subsurface Cl interstitial in W(100) (areal chlorine concentration 1.2 nm⁻², lowest-energy configuration with the atom 2.15–4.3 Å below the surface) was studied in r²SCAN+rVV10 on rescaled rev-vdW-DF2 geometries (remark: the same calculation in rev-vdW-DF2 missed its lab check on pure metals), where its E_abs of Cl (gas ref. HCl − 0.5 H₂, exothermic negative) equals 8.76 eV and its relative energy vs. surface Cl equals 11.29 eV.
Within rev-vdW-DF2, subsurface O (interstitial) at stepped Rh(211) (energetically most favourable site up to 2.15 Å into the slab, at 1.4 O atoms per square nanometre) (remark: this method missed its lab check on pure metals) is found to have an absorption energy (O referenced to gas-phase H₂O − H₂, negative = exothermic) of 2.38 eV and a relative energy vs. surface O of 2.43 eV.